Computed values

the CoCuLaP2(100) surface [I-4m2, #119] (thickness t = 7.9 Å) was studied in DFT (r2SCAN), where its work function equals 3.85 eV. Within DFT (r2SCAN), the (100) surface of PdNi4 [C2/m] (3.6 Å film) is found to have a work function of 4.60 eV. Within DFT (r2SCAN), a neutral missing Co atom (V_Co) in a sheet of AlCoCl6 (cell size N_atoms = 32) is found to have a work function of 7.62 eV. the NiTaTi2(110) surface [P4/mmm, #123] (thickness t = 8.4 Å) was studied in DFT (r2SCAN), where its work function equals 4.27 eV. the In2Pd(111) surface [Fm-3m, #225] (thickness t = 11.0 Å) was studied in hybrid DFT (HSE06), where its work function equals 3.94 eV. Within hybrid DFT (HSE06), a film with its surfaces parallel to the (100) planes of Pd2BaSb2 (ca. 7 Å thick, outermost palladium exchanged for copper) is found to have a work function of 3.86 eV. Within OFR2, the SnNi2Sb(11-20) surface [P-6m2, #187] (thickness t = 5.9 Å) is found to have a work function of 4.46 eV. Within r²SCAN+SOC, the (100) surface of MgHfBi [P4/nmm] (4.3 Å film) is found to have a work function of 3.81 eV.